DFT results

formula	system	method	remark	result
neutral C atom interacting with a neutral Ge atom in vacuum	lowest electronic state found, head-on collision, by centre-of-mass energy	scalar-relativistic LDA	not checked against measurements	minimum interatomic separation R_min in a collision at 1 eV 1.303 Å; minimum interatomic separation R_min in a collision at 3 eV 1.255 Å; minimum interatomic separation R_min in a collision at 10 eV 1.143 Å; minimum interatomic separation R_min in a collision at 30 eV 0.975 Å; minimum interatomic separation R_min in a collision at 100 eV 0.741 Å; minimum interatomic separation R_min in a collision at 300 eV 0.544 Å
neutral Zr atom interacting with a neutral Pd atom in vacuum	lowest electronic state found, head-on collision, by centre-of-mass energy	scalar-relativistic MP2	not checked against measurements	minimum interatomic separation R_min in a collision at 1000 eV 0.681 Å; minimum interatomic separation R_min in a collision at 3000 eV 0.4812 Å
neutral He atom interacting with a neutral Fe atom in vacuum	lowest electronic state found, head-on collision, by centre-of-mass energy	scalar-relativistic Hartree-Fock	not checked against measurements	minimum interatomic separation R_min in a collision at 1 eV 1.910 Å; minimum interatomic separation R_min in a collision at 3 eV 1.422 Å; minimum interatomic separation R_min in a collision at 10 eV 1.073 Å; minimum interatomic separation R_min in a collision at 30 eV 0.795 Å; minimum interatomic separation R_min in a collision at 100 eV 0.538 Å; minimum interatomic separation R_min in a collision at 300 eV 0.3644 Å
an isolated pair of neutral Cs and Bi atoms	lowest electronic state found, head-on collision, by centre-of-mass energy	scalar-relativistic CCSD(T)	not checked against measurements	minimum interatomic separation R_min in a collision at 300 eV 1.074 Å; minimum interatomic separation R_min in a collision at 1000 eV 0.801 Å; minimum interatomic separation R_min in a collision at 3000 eV 0.585 Å
neutral S atom interacting with a neutral Sn atom in vacuum	lowest electronic state found, head-on collision, by centre-of-mass energy	scalar-relativistic r2SCAN	not checked against measurements	minimum interatomic separation R_min in a collision at 1 eV 1.708 Å; minimum interatomic separation R_min in a collision at 3 eV 1.657 Å; minimum interatomic separation R_min in a collision at 10 eV 1.531 Å; minimum interatomic separation R_min in a collision at 30 eV 1.334 Å; minimum interatomic separation R_min in a collision at 100 eV 1.052 Å; minimum interatomic separation R_min in a collision at 300 eV 0.808 Å
neutral F atom interacting with a neutral Ti atom in vacuum	lowest electronic state found, head-on collision, by centre-of-mass energy	scalar-relativistic ωB97M-V	not checked against measurements	minimum interatomic separation R_min in a collision at 1000 eV 0.3799 Å; minimum interatomic separation R_min in a collision at 3000 eV 0.2338 Å
neutral Lu atom interacting with a neutral Os atom in vacuum	lowest electronic state found, head-on collision, by centre-of-mass energy	scalar-relativistic PBE0	not checked against measurements	minimum interatomic separation R_min in a collision at 300 eV 0.972 Å; minimum interatomic separation R_min in a collision at 1000 eV 0.753 Å; minimum interatomic separation R_min in a collision at 3000 eV 0.575 Å
neutral Ni atom interacting with a neutral Zr atom in vacuum	lowest electronic state found, head-on collision, by centre-of-mass energy	scalar-relativistic CCSD(T)	not checked against measurements; less sure, as one determinant describes the pair poorly	minimum interatomic separation R_min in a collision at 100 eV 1.006 Å
an isolated pair of neutral Ca and Nb atoms	lowest electronic state found, head-on collision, by centre-of-mass energy	scalar-relativistic MP2	not checked against measurements; less sure, as one determinant describes the pair poorly	minimum interatomic separation R_min in a collision at 1 eV 2.148 Å; minimum interatomic separation R_min in a collision at 3 eV 1.863 Å
neutral B atom interacting with a neutral Ir atom in vacuum	lowest electronic state found, head-on collision, by centre-of-mass energy	scalar-relativistic PBE0	not checked against measurements	minimum interatomic separation R_min in a collision at 1000 eV 0.4206 Å; minimum interatomic separation R_min in a collision at 3000 eV 0.2754 Å
neutral Ag atom interacting with a neutral Cs atom in vacuum	lowest electronic state found, head-on collision, by centre-of-mass energy	scalar-relativistic Hartree-Fock	not checked against measurements	minimum interatomic separation R_min in a collision at 1000 eV 0.733 Å; minimum interatomic separation R_min in a collision at 3000 eV 0.528 Å
neutral He atom interacting with a neutral W atom in vacuum	lowest electronic state found, head-on collision, by centre-of-mass energy	scalar-relativistic r2SCAN	not checked against measurements; lacks spin-orbit coupling, which matters here	minimum interatomic separation R_min in a collision at 1 eV 1.809 Å; minimum interatomic separation R_min in a collision at 3 eV 1.476 Å; minimum interatomic separation R_min in a collision at 10 eV 1.169 Å; minimum interatomic separation R_min in a collision at 30 eV 0.924 Å; minimum interatomic separation R_min in a collision at 100 eV 0.668 Å